We ran DFT (r2SCAN) on monoclinic CrO₂F₂ (space group P2₁/c, No. 14) (remark: doubtful: a label or description may not fit the structure that was computed) and found that its theoretical widest gap near the Fermi level is 3.055 eV and its theoretical gap between filled and empty levels is 3.055 eV. When Sc incorporated on the Sr sublattice in orthorhombic SrH₄N₂ (space group Fddd, No. 70) (substitution level 1/4) is calculated with DFT (r2SCAN) (remark: doubtful), the net spin moment of the cell is 0.333 μB and the largest spin moment on one atom is 0.011 μB. When the (001) surface of Cu7GaAl4 (space group P-1) (12.6 Å film) is calculated with DFT (r2SCAN), the theoretical band gap is 0.00 eV. When Ca3Al2O6 (space group I4/mmm) is calculated with SevenNet-0+D3(BJ) (machine-learned potential) (remark: without LO-TO splitting), the highest zone-center phonon is 766 cm-1. When Sn incorporated on the Al sublattice (4-fold site) in orthorhombic BaPt₂Al₂ (space group Cmme, No. 67) (substitution level 1/12) is calculated with DFT (PBEsol), the density of states within about 0.4 eV of the Fermi level is 0.548 states/eV per atom. We ran hybrid DFT (HSE06) on Cl incorporated on the O sublattice (4-fold site) in monoclinic Ba₂LaTaO₆ (space group C2/m, No. 12) (substitution level 1/24) and found that its theoretical widest gap near the Fermi level is 4.899 eV and its theoretical gap between filled and empty levels is 0.000 eV. When Cl incorporated on the Se sublattice (site 2 of 6) in trigonal HfZrTaSe₆ (space group P3m1, No. 156) (substitution level 1/24) is calculated with DFT (r2SCAN) (remark: doubtful: it includes the strain energy of another functional's geometry), the substitution energy is -0.34 eV. We ran N12-SX on tetragonal Hf₃Ge₂ (space group P4/mbm, No. 127) and found that its density of states within about 0.4 eV of the Fermi level is 0.453 states/eV per atom. We ran hybrid DFT (HSE06) on the (100) surface of HfTi2C (space group Cmmm) (6.9 Å film) and found that its work function is 4.15 eV. When Sr2YTaO6 (space group P21/c) is calculated with DFT (r2SCAN), the lattice constant a is 5.807 Å, the lattice constant b is 5.884 Å and the lattice constant c is 10.07 Å. We ran r²SCAN+SOC on the (100) orthorhombic AgBiSF₂ surface (space group Cmcm, No. 63) (film thickness 5.7 Å) (remark: doubtful: it includes the strain energy of another functional's geometry) and found that its surface energy is 0.39 J/m2. When S incorporated on the Bi sublattice in tetragonal InBi (space group P4/nmm, No. 129) (substitution level 1/16) is calculated with TM, the density of states within about 0.4 eV of the Fermi level is 0.342 states/eV per atom.